Computed values

## Sn2GaZnBa in I-4m2
PET-MAD-S 1.6 (machine-learned potential) results
remark: without LO-TO splitting
ω_max(Γ): 159 1/cm

## CaB2SiS6 in P1
PBEsol results
remark: without LO-TO splitting
ω_max(Γ): 717 1/cm

## AuAgNa2Se2 in P-6m2
PET-OMat-S (machine-learned potential) results
remark: without LO-TO splitting
ω_max(Γ): 162 1/cm

## FeSi2 in P4/mmm, uniaxial [001] strain of +1%
PET-OMat-S (machine-learned potential) results
remark: without LO-TO splitting
ω_max(Γ): 517 1/cm

## Ag2P2O7 in C2/m
HSE06 results
remark: without LO-TO splitting
ω_max(Γ): 1156 1/cm

## Au4Pd2La in I4/mmm
PBEsol results
remark: without LO-TO splitting
ω_max(Γ): 221 1/cm

## ZnFe2MnN in P4/mmm
r²SCAN results
remark: without LO-TO splitting
ω_max(Γ): 718 1/cm

## Ag2PbCl4 in C2/m
r²SCAN results
remark: without LO-TO splitting
ω_max(Γ): 226 1/cm

## Pd4Se in P-421c
HSE06 results
remark: without LO-TO splitting
ω_max(Γ): 224 1/cm

## Ca4AsSbO in I4mm, -0.8% biaxial strain in the (100) plane
MACE-MPA-0 (machine-learned potential) results
remark: without LO-TO splitting
ω_max(Γ): 372 1/cm

## La3As2Sb in P-3m1
PBEsol results
remark: without LO-TO splitting
ω_max(Γ): 176 1/cm

## Co2LiSi in Fm-3m, in the MnCo2Si lattice
AM05 results
remark: without LO-TO splitting
ω_max(Γ): 505 1/cm

## AlIn2BAs4 in Amm2, (001) in-plane biaxial strain of +2.25%
MACE-MPA-0+D3(BJ) (machine-learned potential) results
remark: without LO-TO splitting
ω_max(Γ): 393 1/cm

## AlNaAsH in P63mc, pressure: 9 GPa
PET-MAD-S 1.6 (machine-learned potential) results
remark: without LO-TO splitting
ω_max(Γ): 1807 1/cm

## SrBa2O3 in Immm
BEEF-vdW results
remark: without LO-TO splitting
ω_max(Γ): 315 1/cm

## Mg3HgO4 in P-4m2
optB88-vdW results
remark: without LO-TO splitting
ω_max(Γ): 598 1/cm

## Zn3Cd2O5 in Cm, uniaxial [100] strain of +2.4%, laterally clamped
r²SCAN results
remark: without LO-TO splitting
ω_max(Γ): 525 1/cm

## Mg2Zr3Cu in P4/mmm
PBEsol results
remark: without LO-TO splitting
ω_max(Γ): 250 1/cm

## GaInS2Se in Cm, (001) in-plane biaxial strain of +2.25%
PBEsol results
remark: without LO-TO splitting
ω_max(Γ): 316 1/cm

## TaGe2 in P6222, pressure: 15 GPa
PET-OMAD-S (machine-learned potential) results
remark: without LO-TO splitting
ω_max(Γ): 279 1/cm

## AlZn2Mo in P4/mmm, +3% shear, axes [100] and [001]
PET-OMAD-S (machine-learned potential) results
remark: without LO-TO splitting
ω_max(Γ): 339 1/cm

## Al3Ni5 in Cmmm
EAM (force field) results
remark: without LO-TO splitting
ω_max(Γ): 410 1/cm

## ZrO2 in Pca21
r²SCAN results
remark: without LO-TO splitting
ω_max(Γ): 724 1/cm
measured: ZrO2 (monoclinic, P21/c): highest zone-centre phonon 757 cm⁻¹ (highest Raman-active mode, Raman spectroscopy)

## NiSiGe in Pmn21, on the lattice of PtSiGe
r²SCAN results
remark: without LO-TO splitting
ω_max(Γ): 302 1/cm